DFT results

Ca2CrTaO6 in C2/m, Pb substituting for Cr, 1 in 4 / DFT (PBEsol) (remark: not the ground state; doubtful: the moment doesn't fit the electron count, so bands are partly filled on this k-mesh) / net spin magnetic moment per cell: 9.098 μ_B / largest atomic spin magnetic moment: 2.436 μ_B
Cs2Tl3Cl5 in C2/m / hybrid DFT (HSE06) / length of lattice vector a: 16.82 angstrom / cell parameter along the b axis: 4.686 angstrom / lattice parameter c: 12.08 angstrom / mass per unit volume: 4.544 g cm⁻³ / average nearest-neighbor distance: 3.220 angstrom / conventional unit cell angle β: 125.8 °
NbPd2Al in P4/mmm / mBEEF / DOS within ~0.4 eV of E_F: 0.589 states/eV per atom
NiAl12(001) surface in Im-3, 7.5 Å film / HSE12s / theoretical E_g: 0.0 eV
Sn3Bi12S20Cl in P31m / r²SCAN+rVV10 / theoretical largest spacing between adjacent energy levels near the Fermi level: 0.833 eV / theoretical highest occupied to lowest unoccupied eigenvalue gap: 0.000 eV
Fe2Ni7 in P-31m, neutral point defect Ni_{Fe}, 27-atom cell, Ni-rich / hybrid DFT (HSE06) (remark: doubtful: it includes the strain energy of another functional's geometry) / energy of formation: -0.6 eV
Ag2Cr2SnS6 in C2/m / DFT (r2SCAN) / directionally averaged hole effective mass (harmonic mean): 1.652 m0 / largest atomic spin magnetic moment: 3.018 μ_B
zinc-blende InAs in F-43m, Hg substituting for In, 1 in 16 / DFT (r2SCAN) / theoretical highest occupied to lowest unoccupied eigenvalue gap: 0.000 eV
HfNbInC in P-3m1, (11-20) surface, 8.1 Å film / hybrid DFT (HSE06) / vacuum work function: 3.4 eV
La3CdAlS7 in P63, neutral point defect Cd_{i}, 24-atom cell, from the pure elements / DFT (PBEsol) / energy of formation: 2.7 eV
Ti4Ni2O in Fd-3m / HISS / largest atomic spin magnetic moment: 0.619 μ_B
D022 VPd3 in I4/mmm, In substituting for Pd (site 2 of 2), 1 in 24 / DFT (r2SCAN) / length of lattice vector a: 3.856 angstrom / lattice parameter c: 7.895 angstrom / mean distance between the dopant and its 12 nearest neighbours: 2.794 angstrom / relative change in volume per atom: 1.646 %
Au3Cu2In(010) surface in Cmmm, 19.4 Å film / DFT (r2SCAN) / vacuum work function: 4.6 eV
V6Cr2Mo3In in Immm / DFT (r2SCAN) / average volume per atom: 14 A^3/atom
IrRh3 in I4/mmm, (100) surface, 9.5 Å film / hybrid DFT (HSE06) / theoretical E_g: 0.0 eV
BaCuBSe3(001) surface in C2/m, 7.1 Å film / DFT (PBEsol) / theoretical minimum direct band gap: 0.896 eV
Ru3Pt in P63/mmc, point defect Cu_{Ru}, 1 in 18 / r²SCAN+SOC (remark: doubtful: it includes the strain energy of another functional's geometry) / ΔE_sub: 0.3 eV
RuRhNi2Al4 in P4/mmm, point defect Co_{Ru}, 1 in 4 / TM / DOS within ~0.4 eV of E_F: 0.448 states/eV per atom / DOS spin polarization near E_F: 1.35 % / largest atomic spin magnetic moment: 1.026 μ_B
Ba3Sr2Ca in Cmmm, neutral point defect Sr_{i}, 24-atom cell / DFT (PBEsol) / DOS within ~0.4 eV of E_F: 1.430 states/eV per atom
In4TeS3 in Pm, neutral point defect V_{In} (site 1 of 4), 32-atom cell, from the pure elements / DFT-LDA (remark: doubtful: it includes the strain energy of another functional's geometry) / energy of formation: 3.2 eV
Na5NpO6 in C2/m, Cl substituting for O (site 1 of 2), 1 in 18 / r²SCAN-L / net spin magnetic moment per cell: 0.999 μ_B / largest atomic spin magnetic moment: 1.061 μ_B
BiRhBr6 in C2, free-standing 2D crystal, 2 layers / HISS / ionization energy: 7.6 eV
Pd2CuAs in Fm-3m, point defect Ni_{Cu}, 1 in 8 / r²SCAN+SOC / DOS within ~0.4 eV of E_F: 0.429 states/eV per atom
CsRbK2Ca4Sb4 in I4mm / DFT-LDA (remark: doubtful: it includes the strain energy of another functional's geometry) / ΔH_f: -0.8 eV atom⁻¹
LuY2Fe9 in R-3m / DFT (r2SCAN) / ΔH_f: 0.0 eV atom⁻¹
Pd13Ag3 in Amm2, neutral point defect V_{Pd} (site 4 of 7), 32-atom cell, Pd-rich / PET-OMAD-S (machine-learned potential) / energy of formation: 1.4 eV
Ni4ZnO8 in R-3m, point defect Cu_{Ni} (site 1 of 2), 1 in 8 / r²SCAN+rVV10 (remark: not the ground state; doubtful) / ΔE_sub: 1.4 eV
Cr3Ru in P4/mmm, (110) surface, 4.0 Å film / DFT (r2SCAN) (remark: doubtful) / magnetic moment: 0.5 μ_B/atom
Al2S2Se in C2/m / rev-vdW-DF2 / ΔH_f: -1.1 eV atom⁻¹
V2MnBr6 in C2/m, sheet, 1 layer / rVV10 (remark: not the ground state) / cleavage energy: 0.3 J/m2
cinnabar-type CdTe / WC / theoretical largest spacing between adjacent energy levels near the Fermi level: 0.214 eV / theoretical highest occupied to lowest unoccupied eigenvalue gap: 0.214 eV; vs observed: CdTe (sphalerite, F-43m): band gap = 1.5 eV (at Γ)
Fe3Co2Pt(10-10) surface in P-3m1, 7.0 Å film / DFT (r2SCAN) / theoretical E_g: 0.0 eV